DFT results

formula; system; functional; remark; result
unpassivated, adsorbate-free Si(001) surface, 2×1; "reaction SiH2Cl2(g) → SiH2Cl* + Cl* (dissociative adsorption; the two halves go to the two atoms of one dimer) at whichever two nearby dimer atoms give the lowest path (bare Si and bare Si), cell cross-section 2.36 nm² parallel to the surface"; transition-state theory on r2SCAN+rVV10; this method missed its lab check on barriers; "decadic logarithm of the rate per available site in 1/s, from the gas phase over the barrier, at 1 Torr and 400 °C 3.4; decadic logarithm of the rate per available site in 1/s, from the gas phase over the barrier, at 1 Torr and 600 °C 2.9; decadic logarithm of the rate per available site in 1/s, from the gas phase over the barrier, at 1 Torr and 800 °C 2.6; decadic logarithm of the rate per available site in 1/s, from the gas phase over the barrier, at 1 Torr and 1000 °C 2.5; log10(k/s⁻¹) from the adsorbed state at 400 °C 11.5; log10(k/s⁻¹) from the adsorbed state at 600 °C 11.6"
OH-covered amorphous SiO2 (4.1 nm⁻²); "etch step (*O)SiF3 + HF(g) → *OH + SiF4(g) (HF breaking the last Si-O back bond; once the site has reacted with 2 HF), 1.45 nm² cell, Si site starting with 1.57, 1.57 and 1.57 Å bonds to F and one 1.59 Å bond to O"; transition-state theory on HSE06-D3(BJ)//r2SCAN+rVV10; "r2SCAN+rVV10 missed its lab check on barriers; one patch of a glass that a learned potential made; one site of one small amorphous model; the surface is metastable, as it has a lower form"; "log10 of the rate in s⁻¹ at which a free site reacts over the barrier with the gas at 1 Torr, 250 °C -5.0; log10 of the rate in s⁻¹ at which a free site reacts over the barrier with the gas at 1 Torr, 600 °C -2.1; log10(k/s⁻¹) from the adsorbed state at 25 °C -11.7; log10(k/s⁻¹) from the adsorbed state at 250 °C -1.4; log10(k/s⁻¹) from the adsorbed state at 600 °C 4.1"